{"formula": "Zr6N", "sg": "P-31m", "case": "(2-1-11) face", "xc": "r2SCAN", "γ_surf [J m-2]": 1.77}
{"formula": "lithium zinc antimonide (LiZnSb)", "sg": "P6_3mc", "case": "(10-11) face", "xc": "r2SCAN+rVV10", "γ_surf [J m-2]": 0.70}
{"formula": "KCu4S3", "sg": "P4/mmm", "case": "(001) face", "xc": "r2SCAN", "γ_surf [J m-2]": 0.37}
{"formula": "Sc4SbS3", "sg": "P6_3/mmc", "case": "(20-21) face", "xc": "r2SCAN", "γ_surf [J m-2]": 0.99}
{"formula": "Sc7Al8TiF48", "sg": "R-3", "case": "(100) face", "xc": "r2SCAN", "γ_surf [J m-2]": 0.78}
{"formula": "Sc3GeSe2", "sg": "Immm", "case": "(001) face", "xc": "r2SCAN", "γ_surf [J m-2]": 0.87}
{"formula": "CrNi12Zn3", "sg": "P4/mmm", "case": "(114) face", "xc": "r2SCAN", "γ_surf [J m-2]": 1.99}
{"formula": "HgCdS2", "sg": "P3m1", "case": "(01-12) face", "xc": "r2SCAN+rVV10", "γ_surf [J m-2]": 0.56}
{"formula": "Fe4Ni3", "sg": "I4/mmm", "case": "(107) face", "xc": "r2SCAN", "γ_surf [J m-2]": 2.34}
{"formula": "TaFe2B2", "sg": "Pmc2_1", "case": "(112) face", "xc": "r2SCAN", "γ_surf [J m-2]": 2.87}
{"formula": "YMn8Fe4", "sg": "Cm", "case": "(100) surface", "xc": "r2SCAN", "γ_surf [J m-2]": 1.90}
{"formula": "Sc3MgN", "sg": "Pm-3m", "case": "(100) surface", "xc": "r2SCAN", "γ_surf [J m-2]": 1.27}